Calculations on the (110) surface of tetragonal TiMnAl2 (P4/mmm) (5.9 Å film) with PBEsol yield a work function Φ of 4.28 eV.
Calculations on the (110) surface of cubic MnFeAl2 (Fm-3m) (8.2 Å film) with optPBE-vdW yield a work function Φ of 4.66 eV.
With r2SCAN+rVV10, we obtain for the (010) surface of monoclinic V4Cr3 (Cm) (4.3 Å film) a work function Φ of 3.93 eV.
With HSE06, we obtain for the (100) surface of tetragonal RuRh8 (I4/mmm) (16.0 Å film) a work function Φ of 4.36 eV.
Calculations on the (001) surface of monoclinic Sr2AgGe2 (C2/m) (9.8 Å film) with r2SCAN+D3(BJ) yield a work function Φ of 3.02 eV.
With HSE06, we obtain for the (110) surface of cubic TaMnCo2 (Fm-3m) (8.3 Å film) (remark: doubtful: the result may owe much to the strain of another method's geometry) a work function Φ of 4.86 eV.
Calculations on the (110) surface of ZrTiCoPd (P4mm) (4.2 Å film) with PBEsol yield a work function Φ of 3.83 eV.
With PBEsol, we obtain for the (11-20) surface of rhombohedral Mg2InN (R-3m) (8.0 Å film) a work function Φ of 3.88 eV.